Computed values

LDA predicts that Y2PdAg [P4/mmm] ((110) biaxial strain, ε = -2%) has an energy relative to the unstrained structure of 7.313 meV atom⁻¹ and an avg. in-plane stress (+ = tension) of -2.824 GPa.
r²SCAN gives GaAlS2Se [Cm] (+2.4% [010] uniaxial strain) an energy relative to the unstrained structure of 3.821 meV atom⁻¹ and a uniaxial stress (+ tensile, − compressive) of 2.233 GPa.
SevenNet-l3i5+D3(BJ) (machine-learned potential) gives alpha-Bi2SeO5 ((001) biaxial strain, ε = +3%) an energy relative to the unstrained structure of 6.096 meV atom⁻¹ and an avg. in-plane stress (+ = tension) of 1.863 GPa.
r²SCAN predicts that Föppl-structure LiO ((10-10) biaxial strain, ε = -0.8%) has an energy relative to the unstrained structure of 0.908 meV atom⁻¹ and an avg. in-plane stress (+ = tension) of -1.604 GPa.